First-principles data

[PBE+D3(BJ)] ordered InSe0.5S0.5 in No. 187: bulk modulus B_0 = 30 GPa
[SCAN] ilmenite-type manganese metastannate in No. 148, +3% biaxial strain in the (0001) plane: maximum local spin moment = 4.517 μ_B